First-principles data

1. c-BN, N-on-B antisite, charge -1, spin 1/2, about Cs symmetry, nucleus: N with 1 N at 1.43 Å and 3 B at 1.54 to 1.61 Å, 2.87 Å from the atom with the most spin, mean of 2 alike: HSE06 ¹⁴N A-tensor eigenvalue of smallest magnitude 1.48 MHz, ¹⁴N principal hyperfine coupling constant (middle by magnitude) 1.83 MHz, A(¹⁴N) principal value (largest in magnitude) 10.6 MHz, core-polarization correction to the ¹⁴N Fermi-contact hyperfine coupling -2.17 MHz
2. low-cristobalite SiO2 (101) facet terminated by single silanols at 4.9/nm², Se atom (in C3H9ClSbSeSi; bonded to Si and Sb; accepting an H bond from O) of the adsorbed product of the step O-SbCl2* + Se(SiMe3)2 → O-SbCl(Se(SiMe3))* + SiMe3Cl (earlier: SbCl3 binds at O-H and loses Cl as HCl), θ = 0.61 nm⁻²: r2SCAN on r2SCAN+rVV10 geometries (remark: the product may have lower forms) initial-state Bader charge of Se (no core hole) -0.96 e
3. reaction Hf(CH3O)(MeCp)2(CH2)* → Hf(CH3O)(MeCp)2* + CH2* on Hf/N-terminated HfN(100): harmonic transition-state theory on RPBE//rev-vdW-DF2 (remark: only an estimate, as no saddle converged) log10 k_fwd (s⁻¹) at 200 °C 0.7, log10 k_fwd (s⁻¹) at 300 °C 3.1, log10 k_fwd (s⁻¹) at 400 °C 4.7, log10(k_rev/s⁻¹) at 300 °C, per site at unit coverages 8.8
4. amorphous InGaZnO4 quenched at 3 K/ps, O atom (neighbours Ga at 1.85 Å (which has 5 O), Zn at 1.92 Å (4 O), In at 2.22 Å (6 O)), defect-free quenched configuration #5, spectral broadening 1 eV, measured ZnO peak used as the energy calibration standard: r2SCAN with a full core hole (remark: not checked against measurements; a learned potential made the glass) oxygen K-edge photoabsorption cross section at peak 1 of 3 1.42 Mb, absolute height of the 2nd of 3 peaks in the oxygen K-edge absorption spectrum 0.77 Mb, O K-edge XAS peak height (absolute cross section, 3rd of 3 peaks) 0.44 Mb